Calculated properties

Q: What does DFT (r2SCAN) give for CaPd2Si3 (C2/m, monoclinic)?
A: The closest Si–Si contact distance is 2.41 Å, the nearest-neighbour Pd–Si distance is 2.43 Å, the nearest-neighbour Ca–Si distance is 3.04 Å and the nearest-neighbour Ca–Pd distance is 3.11 Å.

Task: estimate the hybrid DFT (HSE06) result for Cu2Mn2O7 (Fdd2, orthorhombic).
Answer: theoretical electronic band gap 2.3 eV

Task: estimate the DFT (r2SCAN) result for SrBePF (P4/nmm, tetragonal).
Answer: K/G 1.59, speed of longitudinal sound waves 6.03 km/s, shear wave velocity 3.53 km/s, average sound velocity 3.92 km/s, TD 459 K and theoretical minimum κL 1.1 W/m·K

Q: What does r2SCAN+rVV10 give for HfSnSe3 (P21/m, monoclinic)?
A: The bulk elastic modulus is 31 GPa.

Task: estimate the r2SCAN+U result for CdPuF5 (C2/c, monoclinic).
Answer: average Bader volume per Cd atom 14.9 Å³, average Bader volume per Pu atom 19.0 Å³ and average Bader volume per F atom 17.1 Å³

Q: What does r2SCAN+rVV10 give for Rb3Hg2Br5Cl2 (I4/mmm)?
A: The average partial charge on rubidium by Bader partitioning is 0.88 e, the average partial charge on mercury by Bader partitioning is 0.80 e, the average partial charge on bromine by Bader partitioning is -0.57 e and the average partial charge on chlorine by Bader partitioning is -0.69 e.

Q: What does r2SCAN + spin-orbit coupling give for LiAg2VO4 (I-4, tetragonal)?
A: The spin-orbit-induced spin splitting in the valence band is 50 meV and the SOC-induced conduction-band spin splitting is 0.00 meV.

Task: estimate the DFT (r2SCAN) result for Lu3BC3 (Cmcm, orthorhombic).
Answer: average partial charge on lutetium by Bader partitioning 1.81 e, average partial charge on boron by Bader partitioning 1.64 e and average partial charge on carbon by Bader partitioning -2.35 e

Task: estimate the DFT (r2SCAN) result for CaLaNiIr (Amm2) (remark: metallic, and in good metals electrons carry most of the heat).
Answer: K/G 2.13, speed of longitudinal sound waves 3.38 km/s, shear wave velocity 1.82 km/s, average sound velocity 2.03 km/s, TD 212 K and theoretical minimum κL 0.48 W/m·K

Task: estimate the r2SCAN+U result for Ra2MnGe2O7 (P-421m, tetragonal).
Answer: volume per atom 18 Å³/atom

Q: What does DFT (r2SCAN) give for YGaSn2 (I4/mmm)?
A: The elastic stiffness C11 is 97.0 GPa, the elastic stiffness C12 is 59.1 GPa, the elastic stiffness C13 is 39.3 GPa, the elastic stiffness C33 is 121 GPa, the elastic stiffness C44 is 42.2 GPa and the elastic stiffness C66 is 49.2 GPa.

Task: estimate the r2SCAN+rVV10 result for C8H12CaN2O8 (P21/c, monoclinic).
Answer: VB1–VB2 splitting 0.00 eV